1. rutile (TiO2), defect pair of F replacing O and F replacing O, charge +1, spin 1/2, about C1 symmetry, nucleus: Ti with 6 O at 1.86 to 2.03 Å, 2.87 Å from the atom with the most spin: r²SCAN on HSE06 geometries (remark: hardly checked against measurements for such a metal; this charge is never the stable one; much of the isotropic part may be the PAW potential's error; the orbital term is left out, and may be large; in a test radical the isotropic part was over 25% off the all-electron value) isotropic ⁴⁷Ti hyperfine coupling a 1.40 MHz